Crystal	Symmetry	System	Method	Remark	Result
reaction Sc(Me-amd)Cp2* → Sc(cyclo[CCHCHCHCH])(Me-amd)(Cp)* + H* on Sc/Si-terminated ScSi(010) (axes c < a < b)	-	Me-amd: N,N'-dimethylacetamidinate	rev-vdW-DF2	this method missed its lab check; an adsorbate's ring lies on the surface, and has nearly left its metal	activation energy from the adsorbed reactant 0.94 eV
isolated slab with 6 metal-atom layers built from bulk ferroelectric Pca21 Hf$_{0.5}$Zr$_{0.5}$O$_2$ in the (100) orientation	-	c as the polar axis, Hf layers alternating with Zr layers, each surface carrying 2 adsorbed H$_2$O per 26 Å²	r²SCAN on r²SCAN+rVV10 geometries	not checked against measurements	energy above the monoclinic bulk (space group P21/c), with H$_2$O referenced to the free molecule at 0 K 23.9 meV per cation
atomic H adsorbed on Al-terminated γ-TiAl(110) precovered with 15.3 Al per nm²	-	supercell area of 1.37 nm²	RPBE//rev-vdW-DF2	the same calculation in rev-vdW-DF2 missed its lab check on clean surfaces	formation energy relative to H$_2$(g) -0.31 eV; ΔΔE_ads vs. clean surface (positive = weaker binding) 0.10 eV
ordered Mg$_{0.25}$Zn$_{0.75}$Se	No. 215	point defect P$_\text{Zn}$, chemically ordered alloy, elemental reservoirs (Δμ$_i$ = 0 for all species)	HSE06	not checked against measurements	defect formation energy with E$_F$ halfway between the VBM and CBM 3.74 eV; defect charge state q (E$_F$ at midgap) 1 e; defect formation energy of the +3 charge state for E$_F$ at the valence band edge 1.39 eV; defect formation energy of the +2 charge state for E$_F$ at the valence band edge 1.86 eV; defect formation energy of the +1 charge state for E$_F$ at the valence band edge 2.42 eV; defect formation energy of the 0 charge state for E$_F$ at the valence band edge 4.07 eV
RuSi	No. 221	compressed along the [111] axis, cell otherwise free to relax	r2SCAN	past the first instability in r2SCAN	Ru-Si bond length (most elongated or least shortened bond) under a compressive strain of 24% 2.674 Å; Ru-Si bond length (most elongated or least shortened bond) under a compressive strain of 26% 2.698 Å; Ru-Si bond length (most elongated or least shortened bond) under a compressive strain of 28% 2.724 Å; Ru-Si bond length (most elongated or least shortened bond) under a compressive strain of 30% 2.755 Å
amorphous InGaZnO_x (In/Ga/Zn molar ratio 1/4/1)	-	Zn atom (bonded to 4 O; 2.86 Å from the defect) at an O vacancy holding one H (charge +1; as H on metal; the missing O was bonded to 1 In, 2 Ga and 1 Zn; nearest metals Ga at 1.8 Å, In at 2.3 Å, Ga at 2.8 Å, Zn at 2.9 Å and Zn at 3.2 Å)	r2SCAN	not checked against measurements; a learned potential made the glass; without the cell's charged background, about 0.2 eV higher per unit of positive charge; with the core hole its sign may differ	Zn 1s binding energy shift without final-state effects, relative to the Zn average in the defect-free film 0.53 eV; Zn 1s binding energy shift in the initial-state approximation, relative to the same atom without the defect 0.91 eV
bare Ag(111) following bromine adsorption, 6.9 × 10¹⁴ cm⁻² Br added	-	removal of one surface atom as AgBr(g), 0.86 nm² supercell	r²SCAN+rVV10	not checked against measurements; a rebuilt layer, which a real surface needn't reach; an upper bound	energy of removal at the most favourable site found, using surface ligands where any are needed 2.32 eV
amorphous In-Zn oxide (In:Zn = 1:5)	-	In atom (bonded to 5 O; 3.38 Å from the defect) at an O vacancy with one H 2.7 Å away (charge -1; as H on metal; the missing O was bonded to 4 Zn; the metals nearest to the vacant site are Zn at 1.6 Å, Zn at 1.7 Å, Zn at 1.7 Å, Zn at 2.8 Å and Zn at 3.1 Å)	HSE06 on r²SCAN geometries	such values missed their lab check, which had only other elements; a learned potential made the glass; metals trap two of the electrons, and in HSE06 such forms are almost never as stable as charge +1	C_Q(¹¹⁵In) 388 MHz
BeTe	No. 216	brittle cleavage parallel to the (100) crystallographic plane, cleaved between atomic layers 1.42 Å apart, one surface Be-terminated and the other Te-terminated	r²SCAN+rVV10 on r²SCAN geometries	not checked against measurements	maximum traction under rigid separation (estimated at the r2SCAN peak-traction opening) 23.6 GPa
hydrogen interstitial (H_i) in the vicinity of the SiO$_2$–4H-SiC(11$\bar{2}$0) interface	-	2.2 Å from interface 1 in a-SiO$_2$, bonded to 1 O for q = +1 and to 1 O for q = -1	r2SCAN	one site in one model; shallow levels aren't counted; includes a wider rearrangement of the stack; the defect moves or rebonds away from this site; the H stays a proton, with its electrons on the stack's own atoms; its depth differs with its charge	lowest-formation-energy charge state with the Fermi level at the valence band edge of 4H-SiC 1 e; stable defect charge in the n-type limit (E$_F$ = E$_{CBM}$) of 4H-SiC -1 e
sapphire (Al$_2$O$_3$)	-	(C$_\text{Al}$–Va$_\text{Al}$) defect complex, charge +2, C1 but nearly C3 symmetry, local vibrational mode: the 2nd highest of 3	r2SCAN	the ground state's spin is unsure	fraction of the mode's kinetic energy localized on the defect's C atom 0.74; fraction of the mode's kinetic energy on an O atom 1.29 Å from the defect's C (larger fraction of 2 such atoms) 0.13; fractional contribution to the mode's kinetic energy from the smaller contributor of 2 oxygen atoms 1.29 Å from the defect's carbon 0.10; tilt of the defect C atom's oscillation direction away from the c-axis 90 deg
bare wurtzite ZnO(10$\bar{1}$0) surface	-	surface O atom (bonded to 3 Zn, and to Zr of the adsorbate; 0.1 Å below the adsorbate-free surface's top heavy atom) beside the adsorbed product of the step Zr(NMe2)4 → Zr(NMe2)3* + NMe2*, at a coverage of 0.75/nm²	r²SCAN on r²SCAN+rVV10 geometries	the product may have lower forms	ground-state Bader charge of O -1.29 e; O Bader charge (core-hole state, incl. hole charge) -0.82 e
amorphous InGaZnO4	-	O atom (bonded to 1 In, 2 Ga and 1 Zn; 3.14 Å from the defect) at an O vacancy with one H 2.3 Å away (charge +1; as H on metal; the missing O was bonded to 1 In, 1 Ga and 2 Zn; the metals nearest to the vacant site are Ga at 2.0 Å, Zn at 2.2 Å, Zn at 2.4 Å, In at 3.0 Å and Ga at 3.1 Å)	HSE06 on r²SCAN geometries	such values missed their lab check; a learned potential made the glass; the sign means little, as η is near 1	¹⁷O C_Q 2.03 MHz
monoclinic ZrO$_2$	No. 14	point defect Pd$_\text{Zr}$, total magnetic moment 1 μB for q = -3 and 0 μB for q = -4	HSE06	it has rearranged away from the named sites; a lower electronic state was found; such energies were too low in their lab check	Franck-Condon photoionization energy for electron release from charge -4 2.55 eV
SiCl$_3$N(CH$_3$)$_2$ on Si/Ti-terminated Ti$_5$Si$_3$(0001)	-	-	RPBE//rev-vdW-DF2	the same calculation in rev-vdW-DF2 missed its lab check; the program warned about an electronic state; some starts fell apart, so it may be short-lived	energy of adsorption (negative = exothermic) 0.44 eV; ΔE$_f$ (references: CH$_4$(g), NH$_3$(g), SiH$_4$(g), HCl(g), H$_2$(g)) 0.25 eV
single O atom on free-standing monolayer 1H-MoS$_2$ with two S vacancies, one per face, as close together as possible	-	at its landing site	r²SCAN+rVV10	-	distance from the midplane of the sheet 1.15 Å; Bader charge on O -1.05 e; local magnetic moment of O (PAW sphere) 0.00 Bohr magnetons; closest O···Mo contact distance between guest and sheet 2.05 Å; maximum displacement magnitude u$_{max}$ among sheet atoms 0.05 Å; total spin moment M$_s$ 0.00 Bohr magnetons